Simulation summary

r2SCAN gives triclinic Zn₄Cd₆SeSTe₈ in P1 (-0.5% biaxial strain in the (001) plane) a longest center-to-vertex distance in the S coordination polyhedron of 2.595 angstrom and a lattice strain Δd/d_0 of the (001) planes of 0.538 %.

r2SCAN gives orthorhombic Sc₃SiS₂ in Immm a longest center-to-vertex distance in the S coordination polyhedron of 2.666 angstrom.

HSE06+D3 gives Te2O2SeS in Pm (-1% biaxial strain in the (001) plane) a longest center-to-vertex distance in the S coordination polyhedron of 2.480 angstrom.

r2SCAN gives orthorhombic AgCNS (+1% biaxial strain in the (001) plane) a longest center-to-vertex distance in the S coordination polyhedron of 1.645 angstrom and a lattice strain Δd/d_0 of the (001) planes of -1.510 %.

PBEsol predicts that 4BS (Pb₅SO₈) (+1% biaxial strain in the (001) plane) has a longest center-to-vertex distance in the S coordination polyhedron of 1.501 angstrom and a lattice strain Δd/d_0 of the (001) planes of -0.823 %.

HSE06+D3 predicts that C2H4S2 in Pna21 (at 1.5 GPa) has a longest center-to-vertex distance in the S coordination polyhedron of 1.629 angstrom and a relative volume variation of -14.25 %.

HSE06 predicts that triclinic Ag₄In₄Se₅S₃ in P1 (-2% biaxial strain in the (001) plane) has a longest center-to-vertex distance in the S coordination polyhedron of 2.597 angstrom and a lattice strain Δd/d_0 of the (001) planes of 2.317 %.

r2SCAN gives monoclinic La₄As₂SSe₂ in C2/m (+1% uniaxial strain along [010]) a longest center-to-vertex distance in the S coordination polyhedron of 2.852 angstrom and a ⟨ε_⊥⟩ of -0.170 %.

HSE06+D3 gives triclinic C₆Al₂Cl₁₀N₂S₄ in P1̄ (-2% uniaxial strain along [001]) a longest center-to-vertex distance in the S coordination polyhedron of 1.703 angstrom.

r2SCAN+rVV10 gives triclinic PdS₆Br₂ in P1̄ (+1% uniaxial strain along [001]) a longest center-to-vertex distance in the S coordination polyhedron of 2.296 angstrom and a ⟨ε_⊥⟩ of -0.371 %.

r2SCAN predicts that monoclinic Sn₈S₄SeTe₃ in C2/m (-2% uniaxial strain along [001]) has a longest center-to-vertex distance in the S coordination polyhedron of 3.103 angstrom and a ⟨ε_⊥⟩ of 0.704 %.